First-principles data

At the r²SCAN level, MgCd₂Te₃ (magnesium cadmium telluride) (space group Cmc2₁) (-1.5% uniaxial strain along [001]) (remark: without LO-TO splitting) shows a highest-frequency Γ mode without LO–TO splitting of 251 cm-1.